Simulation summary

| compound | space group | system | theory | remark | magnetic moment [μB per atom] |
|---|---|---|---|---|---|
| potassium gallium cobalt oxide (K2GaCoO4) | No. 6 | - | HSE | - | 0.00 |
| Ni-Au compound Ni4Au | No. 12 | - | HSEsol | - | 0.71 |
| FeGe3Se2Te2 | Cm | - | LDA | not the ground state | 0.45 |
| BaGe2Ni2O7 | No. 139 | - | r²SCAN | not the ground state | 0.33 |
| CrAlS3 | Cmc21 | on the lattice of CrAlSe3 | PBEsol0 | - | 0.60 |
| PtPd3Mn4 | I4/mmm | -1.2% uniaxial strain along [100] | GGA-PBEsol | - | 0.00 |
| CoIrAg | I4mm | on the lattice of CoNiAg | GGA-PBEsol | - | 0.38 |
| Ni-Cu compound Ni7Cu | No. 225 | - | PBEsol+SOC | - | 0.48 |
| Ti3Ir2CoAl3 | P-62m | - | TM | - | 0.04 |
| strontium vanadium zinc fluoride (SrVZnF6) | No. 149 | - | WC | - | 0.33 |
| V-Zr-Cr-Ru compound VZrCrRu | No. 99 | same cell size and shape as TaZrCrRu | r²SCAN | doubtful | 0.18 |
| Ni-Au-Al compound Ni2AuAl | No. 123 | same cell size and shape as Ni2AuGa | r²SCAN | - | 0.00 |